Simulation summary

HSE06 on r2SCAN geometries run on low-density non-crystalline InGaZnO₄ (mass density 5.53 g/cm³), Zn atom (neighbours O at 1.94, 1.99, 2.02 and 2.05 Å; nearest metal Ga at 3.07 Å; 3.26 Å from the defect) at an O vacancy (charge +1; the missing O was bonded to 2 In and 1 Ga; nearest metals In at 2.0 Å, Ga at 2.0 Å, In at 2.7 Å, Ga at 2.9 Å and Zn at 3.3 Å) (remark: not checked against measurements; a learned potential made the glass; the isotropic part lacks core polarization; this form is never the stable one in HSE06) finished: isotropic ⁶⁷Zn hyperfine coupling constant = -5.8 MHz, ⁶⁷Zn hyperfine principal value (smallest in magnitude) = -5.5 MHz, intermediate-magnitude principal value of the ⁶⁷Zn hyperfine tensor = -5.8 MHz, largest-magnitude principal component of the zinc-67 hyperfine interaction = -6.1 MHz
r2SCAN meta-GGA run on amorphous gallium zinc oxide with an atomic Ga:Zn ratio of 1:5, Zn atom (neighbours O at 1.89, 1.98, 1.99 and 2.14 Å; H at 1.71 Å; nearest metal Zn at 2.77 Å; 1.71 Å from the defect) at interstitial H (charge 0; as H on metal; nearest metals Zn at 1.7 Å, Zn at 1.7 Å, Zn at 2.4 Å, Ga at 3.0 Å and Ga at 3.3 Å) (remark: a learned potential made the glass; the isotropic part lacks core polarization; this form is never the stable one in HSE06) finished: isotropic ⁶⁷Zn hyperfine coupling constant = -48.3 MHz, ⁶⁷Zn hyperfine principal value (smallest in magnitude) = -26.4 MHz, intermediate-magnitude principal value of the ⁶⁷Zn hyperfine tensor = -55.9 MHz, largest-magnitude principal component of the zinc-67 hyperfine interaction = -62.7 MHz
LAK on r2SCAN geometries run on amorphous gallium zinc oxide with an atomic Ga:Zn ratio of 1:1, Zn atom (neighbours O at 1.91, 1.91 and 1.93 Å; nearest metal Zn at 2.91 Å; 2.23 Å from the defect) at an O vacancy (charge +1; the missing O was bonded to 2 Ga and 1 Zn; nearest metals Ga at 1.8 Å, Zn at 2.2 Å, Ga at 2.9 Å, Zn at 2.9 Å and Ga at 3.2 Å) (remark: not checked against measurements; a learned potential made the glass; the isotropic part lacks core polarization; this form is never the stable one in HSE06) finished: isotropic ⁶⁷Zn hyperfine coupling constant = 21.5 MHz, ⁶⁷Zn hyperfine principal value (smallest in magnitude) = 16.1 MHz, intermediate-magnitude principal value of the ⁶⁷Zn hyperfine tensor = 20.6 MHz, largest-magnitude principal component of the zinc-67 hyperfine interaction = 27.9 MHz